First-principles data

CHCHCCCHCHCCH adsorbed on Rh(100)
functional: RPBE//rev-vdW-DF2
remark: the same calculation in rev-vdW-DF2 missed its lab check
ΔE_form (ref. CH₄(g) and H₂(g)): 9.87 eV

AlH(CH₃) adsorbed on the N(CH₃)₂-precovered Al-terminated Al₃Ti(110) surface (3.6 N(CH₃)₂/nm²), surface cell area 1.4 nm²
functional: rev-vdW-DF2
remark: this method missed its lab check on clean surfaces; the layer rearranges into a higher form than its reference, and a lower one may exist
ΔE_f vs. Al(s) and CH₄(g): -0.28 eV
change in adsorption energy relative to the clean surface (positive = weaker binding): -0.10 eV

CHOH adsorbed on CO-precovered Ir(111) with 7.8 CO per nm², surface cell area 1.03 nm²
functional: rev-vdW-DF2
remark: this method missed its lab check on clean surfaces; the layer rearranges into a higher form than its reference, and a lower one may exist
formation energy taking CH₄(g), H₂O(g) and H₂(g) as reference states: 1.47 eV
change in adsorption energy relative to the clean surface (positive = weaker binding): 0.54 eV

single absorbed water molecule (intact H₂O or 2 OH) in bulk amorphous Ga-Zn oxide, Ga:Zn = 1:1, at a site beside a void where it rests at charge 0 as two hydroxyls, with O bonded to Ga at 1.92 Å, Zn at 2.12 Å, and O bonded to Zn at 2.07 Å, Zn at 2.13 Å, Zn at 2.20 Å, Fermi level at the conduction band minimum, against water vapour
functional: r2SCAN meta-GGA
remark: a learned potential made the glass; not checked against measurements, and a related check on crystals missed; without dispersion; one site in one model; includes a lasting rearrangement of the glass
defect formation energy, q = 0: -1.53 eV

adsorbed COOH on the silicon-terminated (210) surface of HfSi (indexed with b < c < a)
functional: rev-vdW-DF2
remark: this method missed its lab check
formation energy taking H₂O(g), CH₄(g) and H₂(g) as reference states: 1.07 eV

As vacancy close to the interface between Al₂O₃ and the As-terminated GaAs(001) surface, 0.7 Å into the GaAs from interface 1, the upper As-terminated (001) face of GaAs against Al2O3, at a site bonded to 2 Al + 2 Ga, Fermi level at the VBM of GaAs, against grey As
functional: HSE06 hybrid DFT
remark: one site in one model; the defect moves or rebonds away from this site; includes a wider rearrangement of the stack; not checked against measurements
formation energy (q = +1): 2.97 eV
formation energy (q = 0): 2.95 eV

Si at the Ga site near the Si₃N₄-on-Al₀.₂₅Ga₀.₇₅N polar-face interfaces, 1.5 Å into the Al0.25Ga0.75N from interface 2, the N face, (000-1), of Al0.25Ga0.75N against Si3N4, at a site bonded to 4 N, Fermi level at the VBM of Al0.25Ga0.75N, against Si and α-Ga
functional: HSE06 hybrid DFT
remark: one site in one model; a hybrid's energy for a metal is a doubtful reference; not checked against measurements
formation energy (q = +1): -3.72 eV
formation energy (q = -1): 4.57 eV

interstitial Zn near the interface of amorphous HfO2 on amorphous InGaZn4O7, 7.1 Å into the amorphous InGaZn4O7 from interface 2, bonded to 4 O + 1 Zn at charge +2, Fermi level at the VBM of amorphous InGaZn4O7, against hcp Zn
functional: HISS
remark: one site in one model; a hybrid's energy for a metal is a doubtful reference; not checked against measurements
formation energy (q = +2): -6.11 eV

atomic H adsorbed on Si-terminated NiSi₂(111) precovered with 13.0 Si per nm², surface cell area 1.15 nm²
functional: rev-vdW-DF2
remark: this method missed its lab check on clean surfaces
E_f [reference species: H₂(g)]: -0.31 eV
change in adsorption energy relative to the clean surface (positive = weaker binding): -0.03 eV

interstitial O near the interface of SiO2 on Si(001) (model 2), 0.0 Å into the Si from interface 1, bonded to 2 Si at charge 0, Fermi level at the VBM of Si, against O2 molecules
functional: HISS
remark: one site in one model; the defect moves or rebonds away from this site; not checked against measurements
formation energy (q = 0): -4.83 eV

CH₂(ads) on Ru(0001) (1.9 CH3C5H4/nm² preadsorbed), surface cell area 1.59 nm²
functional: RPBE//rev-vdW-DF2
remark: the same calculation in rev-vdW-DF2 missed its lab check on clean surfaces
ΔE_form (ref. CH₄(g) and H₂(g)): 1.07 eV

extra hydrogen atom in an interstitial position near the boundary between HfO₂/SiO₂ and the (001) face of Si₀.₅Ge₀.₅ strained to match silicon, 1.3 Å into the amorphous SiO2 from interface 1, the upper (001) face of Si0.5Ge0.5 against SiO2, bonded to 1 Si at charge +1, bonded to 1 Si at charge -1, Fermi level at the VBM of Si0.5Ge0.5, against H2 molecules
functional: HSE06 hybrid DFT
remark: one site in one model; its rebonding leaves an atom further out short of a bond; not checked against measurements
formation energy (q = 0): 0.96 eV